trigonal Li3LaSb2 in P-3m1, cell parameters taken from Li3LaBi2 by DFT-HSE06 → lowest zone-center optical phonon frequency (negative if imaginary) 81.83 1/cm
tetragonal Lu2CrO6 in I-42m, cell parameters taken from Lu2MoO6 by rev-vdW-DF2+U → computed Eg (direct) 2.417 eV